DFT results

[HISS] Li5PbNb2O8 (space group #3), middle pair: calculated max. energy gap near EF = 2.963 eV, calculated HOMO-LUMO gap = 0.498 eV
[hybrid DFT (HSE06)] LuCuPbSe3 (space group #63), Zr(Lu), 1 in 6 (remark: doubtful: the moment doesn't fit the electron count, so bands are partly filled on this k-mesh): calculated max. energy gap near EF = 1.242 eV, calculated HOMO-LUMO gap = 0.000 eV, total spin magnetic moment of the cell = 0.750 Bohr magnetons, largest atomic spin magnetic moment = 0.278 Bohr magnetons
[hybrid DFT (HSE06)] RbSbS2 (space group #2), Sb(i)[0], 32-atom cell: calculated max. energy gap near EF = 1.541 eV, calculated HOMO-LUMO gap = 0.000 eV
[hybrid DFT (HSE06)] Sr2ZnO3 (space group #15), Ga(Zn), 1 in 4: calculated max. energy gap near EF = 3.124 eV, calculated HOMO-LUMO gap = 0.000 eV
[DFT-PBEsol] chalcopyrite silver gallium diselenide (space group #122), Nb(Ga), 1 in 8: calculated max. energy gap near EF = 0.427 eV, calculated HOMO-LUMO gap = 0.000 eV [lab value: undoped AgGaSe2 (I-42d): band gap = 1.8 eV]
[hybrid DFT (HSE06)] CsVCl6 (space group #216), Se(Cl), 1 in 24 (remark: doubtful): calculated max. energy gap near EF = 1.001 eV
[DFT (r2SCAN)] sanmartinite (zinc tungstate), Sc(Zn), 12.5% Sc (remark: doubtful: a missing or small moment may come from starting with too little spin, or none): calculated max. energy gap near EF = 3.390 eV, calculated HOMO-LUMO gap = 0.000 eV
[HSEsol] AuCoF6, isolated sheet: calculated max. energy gap near EF = 3.358 eV, calculated HOMO-LUMO gap = 3.358 eV, largest atomic spin magnetic moment = 3.125 Bohr magnetons
[SG4] SrGaF5 (space group #15), Cl(F) (site 3 of 3), 1 in 20: calculated max. energy gap near EF = 4.740 eV, calculated HOMO-LUMO gap = 4.740 eV
[hybrid DFT (HSE06)] chalcopyrite CuBSe2 (space group #122): calculated max. energy gap near EF = 2.420 eV, calculated HOMO-LUMO gap = 2.420 eV
[hybrid DFT (HSE06)] Be2Zn5S4Se3 (space group #160), V(Zn)[0] (site 4 of 5), 56-atom cell: calculated max. energy gap near EF = 2.795 eV, calculated HOMO-LUMO gap = 0.000 eV
[DD-RSH-CAM] Mg2HgZn5S8 (space group #156): calculated max. energy gap near EF = 2.734 eV, calculated HOMO-LUMO gap = 2.734 eV